{"compound": "β-Ga2O3", "space_group": "C2/m", "system": "(C_O–V_O) defect complex, at O sites with 3 Ga neighbors (average 1.91 Å) and 4 Ga neighbors (average 2.01 Å), spin moment 0 μB in the 0 charge state and 1 μB in the -1 charge state", "method": "DD-r2SCAN", "remark": "one charge is never the lowest (negative U); the host also self-traps holes; such values missed their lab check", "photon energy of vertical emission on hole capture at charge -1, if radiative [eV]": 2.76}
{"compound": "baddeleyite (ZrO2)", "system": "Ag_Zr center, overall spin moment 1 μB when the defect charge is 0, 0 μB when it is -1", "method": "HISS", "remark": "one charge is never the lowest (negative U); the same atoms are lower as another defect; such values missed their lab check", "vertical emission energy for radiative electron capture at charge state 0 [eV]": 2.92, "E_opt (vertical), electron photoionization to the conduction band from charge -1 [eV]": 5.97}
{"compound": "gallium arsenide GaAs", "system": "(B_Ga–V_As) defect complex, net magnetization 0 μB (q = +1), 1 μB (q = 0), metastable geometry for q = 0", "method": "HSE06", "remark": "such energies were too low in their lab check", "vertical emission energy for radiative electron capture at charge state +1 [eV]": 0.20, "E_opt (vertical), electron photoionization to the conduction band from charge 0 [eV]": 0.53, "photon energy of vertical emission on hole capture at charge 0, if radiative [eV]": 0.82, "vertical photoionization energy for hole emission from charge state +1 [eV]": 1.15}
{"compound": "gallium nitride GaN", "system": "(Mg_Ga–V_N) defect complex, overall spin moment 0 μB when the defect charge is +2, 1 μB when it is +1", "method": "r2SCAN", "remark": "one charge is never the lowest (negative U); such energies were too low in their lab check", "vertical emission energy for radiative electron capture at charge state +2 [eV]": 1.23, "vertical photoionization energy for hole emission from charge state +2 [eV]": 1.13}
{"compound": "4H-SiC", "system": "Al_C center, at the h site of C, total magnetic moment 1 μ_B for q = 0 and 0 μ_B for q = -1, metastable configuration for q = -1", "method": "HISS", "remark": "the same atoms are lower as another defect; such values missed their lab check", "vertical emission energy for radiative electron capture at charge state 0 [eV]": 1.13, "E_opt (vertical), electron photoionization to the conduction band from charge -1 [eV]": 1.95, "photon energy of vertical emission on hole capture at charge -1, if radiative [eV]": 1.73, "vertical photoionization energy for hole emission from charge state 0 [eV]": 2.55}
{"compound": "ordered Hf0.5Zr0.5O2", "space_group": "Pc", "system": "Sb_Hf center, overall spin moment 1 μB when the defect charge is -4, 0 μB when it is -5", "method": "HSE06", "remark": "one charge is never the lowest (negative U); the same atoms are lower as another defect; an unsure charge correction; the host also self-traps holes; such energies were too low in their lab check", "photon energy of vertical emission on hole capture at charge -5, if radiative [eV]": 3.58}
{"compound": "c-In2O3", "system": "(N_O–V_In) defect complex, In site, CN = 6 (O), d_avg = 2.19 Å, M = 1 μB (q = +1), 2 μB (q = 0), metastable at q = +1", "method": "DD-r2SCAN", "remark": "one charge is never the lowest (negative U); the host also self-traps holes; such values missed their lab check", "photon energy of vertical emission on hole capture at charge 0, if radiative [eV]": 0.64}
{"compound": "C", "space_group": "Fd-3m", "system": "(Sn_C–H_i) defect complex, overall spin moment 1 μB when the defect charge is 0, 0 μB when it is -1", "method": "DD-r2SCAN", "remark": "the pair isn't bound at some charges; such values missed their lab check", "vertical emission energy for radiative electron capture at charge state 0 [eV]": 1.25, "E_opt (vertical), electron photoionization to the conduction band from charge -1 [eV]": 1.91, "photon energy of vertical emission on hole capture at charge -1, if radiative [eV]": 3.68, "vertical photoionization energy for hole emission from charge state 0 [eV]": 4.33}